First-principles data

the gas-phase reaction SiCl2(OH)2 → SiCl2(OH) + OH was studied in a collision-limit estimate on PBE0-D3(BJ) (remark: not checked against measurements), where its upper bound on log10(k∞/s⁻¹) at 200 °C equals -39.3, its upper bound on log10(k∞/s⁻¹) at 300 °C equals -29.1 and its upper bound on log10(k∞/s⁻¹) at 400 °C equals -22.0.
Within HSE06-D3(BJ)//r2SCAN+rVV10, the etch step (*O)3SiF + HCl(g) → (*O)2SiClF + *OH (HCl breaking the Si-O back bond) on OH-terminated a-SiO$_{2}$, 4.1 OH/nm² (initial bond lengths at one Si site: Si–F 1.59 Å, Si–O 1.60, 1.63, 1.63 Å, cell area 1.45 nm²) (remark: not checked against measurements; one patch of a glass that a learned potential made; one site of one small amorphous model; the reference surface relaxed to a lower form; the surface is metastable, as it has a lower form) is found to have a ΔE$_{ads}$ before reaction (negative if bound) of -0.45 eV, a reaction energy ΔE$_{r}$ from the isolated reactants to the product of -0.55 eV and an energy of reaction at the most stable site found, referenced to the separated reactants of -1.08 eV.
Within ωB97X-D3(BJ), gaseous HOBr⁻ (doublet, in loosely held pieces, anion of: hypobromous acid) is found to have an O partial atomic charge (Hirshfeld) of -0.28 e, a H partial atomic charge (Hirshfeld) of 0.09 e, a Br partial atomic charge (Hirshfeld) of -0.81 e, an integrated spin density on the O atom (Hirshfeld partitioning) of 0.96, an integrated spin density on the H atom (Hirshfeld partitioning) of 0.04 and an integrated spin density on the Br atom (Hirshfeld partitioning) of 0.00.
Interstitial Zn in β-silicon nitride (charge state +2) was studied in r2SCAN meta-GGA (remark: rough, as an atom is too loosely held to be harmonic), where its longitudinal force constant Φ$_{L}$(Zn–N) for the 3 N atoms nearest to Zn equals 1.0 eV/Å².